Calculated properties

When Al3B8 (space group Fmmm, orthorhombic) (spin-orbit: if heavy) is calculated with DFT-r2SCAN, the electron-phonon-coupling-weighted log-average phonon energy is 58.0 meV, the defect-free London length λL calculated with r2SCAN, including the spin-orbit correction if any is 31 nm, the ξ0 (clean limit, r2SCAN + any SOC correction) is 321 nm, the r2SCAN pairing gap variation over the Fermi surface, with spin-orbit correction if any is 75 % and the r2SCAN λ⟨ω²⟩ with spin-orbit correction where applied is 2480 meV². We ran DFT-r2SCAN on Sc3Sb2S (space group P-3m1, trigonal) and found that its total magnetic moment per atom is 0.00 μB/atom. When K5CuO2(O2) (space group Cc, monoclinic) is calculated with r2SCAN+U, the heat of formation is -1.20 eV/atom. We ran linear response in r2SCAN on WRhPt (space group Imm2, orthorhombic) and found that its r2SCAN electron-phonon coupling strength is 0.42. When CrF2 (space group P2_1/c, monoclinic) is calculated with DFT-HSE06, the calculated VBM–CBM gap is 3.99 eV. When CrTaO4 (space group P2/c, monoclinic) is calculated with r2SCAN+U, the thermal-conductivity-weighted median phonon mean free path Λ50 at room temperature (Boltzmann transport, r2SCAN with Hubbard U) is 92.9 nm and the four-phonon scattering fraction for heat-carrying modes at room temperature from the Boltzmann transport equation with r2SCAN+U is 3.0 %. When Cu12Al3Si4 (space group I-43d) is calculated with DFT-r2SCAN, the calculated VBM–CBM gap is 0.00 eV. We ran r2SCAN+rVV10 on Sr6CoAl2Ta3O18 (space group Immm) and found that its total magnetic moment per atom is 0.00 μB/atom. When double perovskite Ba2YSbO6 is calculated with DFT-r2SCAN, the crystal density is 6.44 g/cc, the energy above the convex hull of competing phases is -110 meV per atom and the cohesion energy is 5.73 eV/atom. We ran r2SCAN, intrinsic part, bands filled at 300 K on RuPt2 (space group P6_3/mmc, hexagonal) and found that its intrinsic spin Hall conductivity calculated with r²SCAN is 1291 ħ/e S/cm and its r²SCAN intrinsic SHC for a spin current polarized along its flow direction is 165 ħ/e S/cm. When the (111) surface of B2 CoAl (space group Pm-3m) is calculated with DFT-r2SCAN, the surface energy σ is 2.61 J/m^2. When Sr2ThNb2WO12 (space group C2/c, monoclinic) is calculated with DFT-r2SCAN, the bulk modulus is 83 GPa.